Computed values

| Crystal | System | Method | Vibrational frequency of B in the fixed host (lower of two modes across the path) [cm⁻¹] | Vibrational frequency of B in the fixed host (higher of two modes across the path) [cm⁻¹] |
|---|---|---|---|---|
| TS for inward diffusion of B into the stepped Rh(211) surface | θ_B = 1.4 atoms/nm², between the lowest surface minimum and the lowest subsurface minimum at depth ≤ 2.15 Å | rev-vdW-DF2 | 298 | 805 |